r2SCAN predicts that Tl on a lattice site in Si (charge state -1) has an off-centre shift of thallium relative to the lattice site of 0.00 angstrom.